DFT results

## Mg15AgSi8 (Cm)
LDA results
DOS near E_F (about ±0.4 eV): 0.244 states/eV per atom

## HfWSi (Pnma), point defect Mo_W, 25% Mo-doped
PBEsol results
DOS near E_F (about ±0.4 eV): 0.415 states/eV per atom